Formula & Symmetry & Functional & K0 [GPa] \\
\hline
Cs1 F6 Li1 Ti1 & P312 & DFT-PBEsol & 25 \\